First-principles data

the reaction Ru(CH3)Cp(CO)2(g) + 1/3 CH3OH(g) + 37/6 O2(g) → Ru(s) + 19/3 CO2(g) + 2 CO(g) + 14/3 H2(g) by optB88-vdW//rev-vdW-DF2 (remark: this method missed its lab check, putting depositions too far uphill) → ΔE<sub>el</sub> for the reaction -22.98 eV, reaction free energy at 200 °C with each gas at 1 bar -26.79 eV, reaction free energy at 300 °C with each gas at 1 bar -27.42 eV, reaction free energy at 400 °C with each gas at 1 bar -28.07 eV
the reaction MoH2(EtCp)2(g) + 7 HCHO(g) → Mo(s) + 7 C2H2(g) + 7 CO(g) + 10 H2(g) by rev-vdW-DF2 (remark: this method missed its lab check, putting depositions too far uphill) → ΔE<sub>el</sub> for the reaction 20.46 eV, reaction free energy at 200 °C with each gas at 1 bar 7.20 eV, reaction free energy at 300 °C with each gas at 1 bar 4.92 eV, reaction free energy at 400 °C with each gas at 1 bar 2.62 eV
the reaction 1/2 [RhCl3]2(g) + 3/2 H2(g) → Rh(s) + 3 HCl(g) by rev-vdW-DF2 (remark: this method missed its lab check, putting depositions too far uphill) → ΔE<sub>el</sub> for the reaction -1.70 eV, reaction free energy at 200 °C with each gas at 1 bar -2.31 eV, reaction free energy at 300 °C with each gas at 1 bar -2.44 eV, reaction free energy at 400 °C with each gas at 1 bar -2.56 eV